{"formula": "La2SiO4(CO3)", "sg": "P-1", "case": "mobile holes (h⁺)", "xc": "r2SCAN with spin–orbit coupling", "thermoelectric power at 900 K and a carrier density of 1e+18 cm⁻³ [μV/K]": 761, "thermoelectric power at 900 K and a carrier density of 1e+19 cm⁻³ [μV/K]": 563, "thermoelectric power at 900 K and a carrier density of 1e+20 cm⁻³ [μV/K]": 365, "thermoelectric power at 900 K and a carrier density of 1e+21 cm⁻³ [μV/K]": 170}
{"formula": "AgSeF5", "sg": "Cc", "case": "electron transport", "xc": "r2SCAN with spin–orbit coupling", "thermoelectric power at 900 K and a carrier density of 1e+18 cm⁻³ [μV/K]": -741, "thermoelectric power at 900 K and a carrier density of 1e+19 cm⁻³ [μV/K]": -543, "thermoelectric power at 900 K and a carrier density of 1e+20 cm⁻³ [μV/K]": -346, "thermoelectric power at 900 K and a carrier density of 1e+21 cm⁻³ [μV/K]": -158}